Computed values

KCs2F4 in I4/mmm by r²SCAN → atomic volume 24.8 Å3/atom
Pd3SrSi2 in P6/mmm by r²SCAN → atomic volume 17.8 Å3/atom
Pd13Ni3 in Amm2 by r²SCAN → atomic volume 14.3 Å3/atom
Au2PtMn in P4/mmm by r²SCAN → atomic volume 16.2 Å3/atom
ZrNi9Al2 in P4/mmm by r²SCAN → atomic volume 11.6 Å3/atom
MgCuAu2 in P4/mmm by r²SCAN → atomic volume 15.9 Å3/atom
ZrNi3Zn2 in P-3m1 by r²SCAN → atomic volume 13.1 Å3/atom
Li2Ba2US5 in C2/m by r²SCAN → atomic volume 24.6 Å3/atom
HfInLiBr6 in P-31c by r2SCAN+rVV10 → atomic volume 31.5 Å3/atom
Pd2AuZn9 in P4/mmm by r²SCAN → atomic volume 14.2 Å3/atom
PtSrSb in P6_3/mmc by r2SCAN+rVV10 → atomic volume 26.6 Å3/atom
In5Ni2Ca3 in P4/mbm by r²SCAN → atomic volume 22.6 Å3/atom
Pd4MgLa in F-43m by r²SCAN → atomic volume 18.6 Å3/atom
Rh8Ca4P7 in P2_1/m by r²SCAN → atomic volume 16.8 Å3/atom
Sr2LuIrO6 in P21/c by r²SCAN → atomic volume 13.4 Å3/atom
ScK3Ge2O7 in P6_3/mmc by r²SCAN → atomic volume 15.9 Å3/atom
Rb3Ce2PaSe6 in C2/m by r2SCAN+rVV10 → atomic volume 32.5 Å3/atom
IrBaB in Cmce by r²SCAN → atomic volume 21.6 Å3/atom
Sn2In2Ir3 in C2/m by r²SCAN → atomic volume 20.1 Å3/atom
CrAuBaTe3 in P2_1/m by r2SCAN+rVV10 → atomic volume 28.8 Å3/atom
Hf2MoAl in Fm-3m by r²SCAN → atomic volume 18.5 Å3/atom
Fe2RhAl4 in P2/m by r²SCAN → atomic volume 14.1 Å3/atom
NiNbHfGe2 in C2/m by r²SCAN → atomic volume 15.7 Å3/atom
GaPSe4 in I-4 by r2SCAN+rVV10 → atomic volume 25.8 Å3/atom